Compound, Symmetry, Case, Method, Remark, Result
aluminum antimonide, "F-43m, #216", "90-degree Shockley partial, Burgers vector 1/6⟨112⟩, line along ⟨110⟩, glide plane (111), core structure: glide set, with the single-period reconstruction, dipole array with cores 21 Å apart", dielectric-dependent r²SCAN hybrid on r²SCAN geometries, "the same calculation in r2SCAN missed its lab check; the cell has little or no gap, so it may not be converged; an electronic state is unsure", "ΔE_core per unit dislocation length, referenced to the structure most stable in r2SCAN, averaged over the Al-core and Sb-core dislocations 0.039 eV/Å"
titanium trialuminide, "I4/mmm, #139", "freestanding 0.23 nm (112) film, D022 structure, 1 atomic layer, 300 K, current along [11-1]", RPBE on rescaled r²SCAN geometries, not checked against measurements, ballistic conductance per unit width G/W 2.62 G₀/nm; area-specific ballistic conductance G_bal/A 0.875 ×10¹⁵ S/m²; Sharvin conductance per unit area relative to the bulk value 1.74; CRTA conductivity divided by the bulk value at identical τ 1.81; ratio of majority-spin to total ballistic conductance 65 %
sodium thallide, "P63/mmc, #194", r2SCAN lattice parameters and atomic positions, LAK, -, "ρλ along the a axis at constant λ 41.2 ×10⁻¹⁶ Ω m²; ρλ along the c axis at constant λ 260 ×10⁻¹⁶ Ω m²; product of bulk resistivity and electron mean free path ρ0λ (constant λ, conductivity averaged over directions) 57.2 ×10⁻¹⁶ Ω m²"
"Cu2O(100) with 5.6 bridging OH per nm² (a model of copper's native oxide), carrying the product of Mo(CO)6 → Mo(CO)5* + CO", -, "reaction Mo(CO)5* + H2 → Mo(CO)4(H2)* + CO, 1.43 nm² cell", HSE06-D3(BJ)//r²SCAN+rVV10, not checked against measurements; a lower path may exist; the ligand could probably leave far faster unaided, "ETS − EIS, with the adsorbed state as initial state (IS) 1.38 eV; apparent barrier (transition state vs. separated reactants) 1.27 eV"
alpha-Al2O3, R-3c, "interstitial Fe, charge +3, spin 1/2, about Ci symmetry, nucleus: Al with 6 O at 1.80 to 2.10 Å, 2.85 Å from the atom with the most spin, mean of 2 alike, the lower in isotropic coupling's size of 2 such", HSE06, the isotropic part lacks core polarization, a_iso(²⁷Al) 3.09 MHz; b(²⁷Al) = (A∥ − A_iso)/2 1.03 MHz
titanium monosilicide, "Pnma, #62", "freestanding [010]-oriented nanowire, 0.85 nm in diameter,, 14 atoms/cell, cell formula Ti7Si7", PBEsol on rescaled r²SCAN geometries, -, maximum atomic magnetic moment 1.23 Bohr magnetons; lowest site magnetic moment (largest moment taken as positive) -0.02 Bohr magnetons; sum of local magnetic moments per 14-atom cell 2.71 Bohr magnetons
"SiMe4 adsorbed on hydroxylated bixbyite Y2O3(111), with 3.1 bridging OH per nm²", -, "molecular adsorption, coverage 0.52 nm⁻²", HSE06-D3//r²SCAN+rVV10, not checked against measurements, ΔE_ads (negative means binding) -0.75 eV
molybdenum, "Im-3m, #229", "F_i migration, in 1 bar HF + 1 bar H2, dilute limit assumed, compound phases excluded", r²SCAN + harmonic transition-state theory, not checked against measurements, log10 permeability in atoms/(m·s) at 100 °C -41.9; log10 permeability in atoms/(m·s) at 400 °C -15.4; log10 permeability in atoms/(m·s) at 800 °C -3.1